amorphous Ta30Al45N25, melt-quenched | DFT-PBEsol (remark: a learned potential made the glass) | shortest N–N distance 2.51 Å | d_min(N–Ta) 1.97 Å | d_min(N–Al) 1.81 Å | shortest Ta–Ta distance 2.60 Å | d_min(Ta–Al) 2.59 Å | shortest Al–Al distance 2.50 Å
gaseous Hf(NEtMe)3⁺, singlet, rearranged, cation of: tris(ethylmethylamido)hafnium | ωB97X-D3(BJ) | q_Hirshfeld(Hf) 0.75 e
heavily doped SiGe (F-43m) with 1.56% substitution of Ge by In ([In] = 3.7×10²⁰ cm⁻³), ordered alloy, periodic dopants in charge state q = 0, undoped lattice parameters from r2SCAN | DFT-r2SCAN (remark: not checked against measurements) | ⟨Δa/a⟩ expected on full cell relaxation 0.132 % | linear lattice strain per unit dopant concentration 3.60 Å^3 | calculated band gap change due to dopant-induced lattice strain alone 0.006 eV
threefold-coordinated Si with a dangling bond and three Si neighbours near the interface of SiO2 with Si0.75Ge0.25(001) pseudomorphically strained to Si, 0.8 Å into the Si0.75Ge0.25 from interface 2, total charge +1, reaction: Si-H + H on an anion → bare Si + H2 | HISS (remark: one path at one site in one model; the H2 is bound to the site; the reactants have a lower arrangement; the same calculation in HSE06 missed its lab check) | activation energy of the forward reaction 0.36 eV | energy change of the reaction (products minus reactants) 0.04 eV
clean (111) facet of Cu, reaction [C4H9S]* + HfCp(NMe2)3 → NMe2* + [C4H9S]Hf(C5H5)(NMe2)2* (HfCp(NMe2)3 = (cyclopentadienyl)tris(dimethylamido)hafnium) at a full inhibitor layer of diethyl sulfide (bound by Et2S → C4H9S* + ½ H2; 2.7 per nm²), less one molecule per cell,, surface cell area 1.48 nm² | r2SCAN+rVV10 (remark: not checked against measurements) | final-state energy with products adsorbed, relative to reactants at infinite separation 0.29 eV
low-density a-InGaZnO4 (ρ = 5.24 g/cm³), Zn atom (bonded to 4 O; 3.29 Å from the defect) at interstitial H (charge +1; as a hydroxyl; nearest metals Zn at 2.4 Å, In at 2.6 Å, Zn at 2.6 Å, Zn at 2.8 Å and In at 2.9 Å) | DFT-r2SCAN (remark: not checked against measurements; a learned potential made the glass; without the cell's charged background, about 0.2 eV higher per unit of positive charge; with the core hole its sign may differ) | initial-state ΔBE(Zn 1s) vs. the Zn mean in the defect-free film -0.03 eV | defect-induced initial-state shift in the Zn 1s binding energy of the same atom 0.22 eV
reaction Mo(C6H6)2* + O* → Mo(cyclo[CCHCHCHCHCH])(C6H6)* + OH* on Mo(110) | rev-vdW-DF2 (remark: this method missed its lab check) | activation barrier from reactants adsorbed at infinite separation 1.35 eV
N on O's site in amorphous In-Ga-Zn oxide (In:Ga:Zn = 1:2:1), at an O site originally bonded to Ga at 1.85 Å, Ga at 1.86 Å, In at 2.22 Å, Fermi level at the conduction band minimum, against ½N2 and ½O2 | HSE06 (relaxed in HSE06) (remark: a learned potential made the glass; not checked against measurements, and a related check on crystals missed; one site in one model) | formation energy in charge state 0 4.59 eV
amorphous In-Zn oxide (In:Zn = 1:3), O atom (neighbours Zn at 1.95 Å (which has 4 O), Zn at 1.97 Å (4 O), Zn at 1.98 Å (4 O), Zn at 2.00 Å (5 O); 2.35 Å from the defect) at interstitial H (charge 0; as H on metal; nearest metals Zn at 1.7 Å, Zn at 1.8 Å, Zn at 2.8 Å, Zn at 2.9 Å and In at 2.9 Å) | LAK on r2SCAN geometries (remark: a learned potential made the glass; the structure isn't a minimum in HSE06; this form is never the stable one in HSE06) | ¹⁷O a_iso -43.7 MHz | principal value of A(¹⁷O) with the smallest magnitude -16.8 MHz | intermediate-magnitude principal value of the ¹⁷O hyperfine tensor -17.0 MHz | principal ¹⁷O hyperfine coupling constant of largest magnitude -97.4 MHz
amorphous HfO2 with 6.7 OH per nm², reaction O-H* + Ru(EtCp)2 → O-Ru(EtCp)* + EtCpH (Ru(EtCp)2 = bis(ethylcyclopentadienyl)ruthenium), 1.19 nm² cell | r2SCAN+rVV10 (remark: one patch of a glass that a learned potential made) | zero-point energy correction to the transition-state energy relative to the separated reactants -0.01 eV
α-quartz SiO2 in No. 154, nearest-neighbor As_Si–C_O pair, charge 0, spin 1/2, about C1 symmetry, nucleus: O with 1 C at 1.35 Å and 1 Si at 1.64 Å, 1.35 Å from the atom with the most spin | PBEsol on HSE06 geometries | a_iso(¹⁷O) -21.7 MHz | uniaxial hyperfine constant b of the oxygen-17 nucleus (A∥ = a + 2b) -21.0 MHz | ¹⁷O nuclear quadrupole coupling e²Qq/h -9.12 MHz | ∫(ρ↑ − ρ↓) dV over the atom's Voronoi cell 0.126 electrons
hydroxylated m-ZrO2(-111) with 4.5 × 10¹⁴ bridging OH/cm², reaction Zr(NMe2)4 → Zr(NMe2)3* + NMe2* (Zr(NMe2)4 = tetrakis(dimethylamido)zirconium) at a full inhibitor layer of (dimethylamino)trimethylsilane (bound by SiMe3(NMe2) + H* → SiC3H9* + C2H7N; 3.0 per nm²), less one molecule per cell,, 1.33 nm² surface unit cell, gas-phase pressure of 10 Pa | transition-state theory on rev-vdW-DF2//r2SCAN+rVV10 (remark: not checked against measurements; from a constrained structure, not a true saddle; other bonds change too; the product can fall back, so it assumes a further step that takes 1 s; with estimated vibrations) | log10 of the net rate per site in s⁻¹ at 150 °C, ignoring competing reactions -9.9 | log10 of the net rate per site in s⁻¹ at 250 °C, ignoring competing reactions -10.9 | log10 of the net rate per site in s⁻¹ at 350 °C, ignoring competing reactions -12.5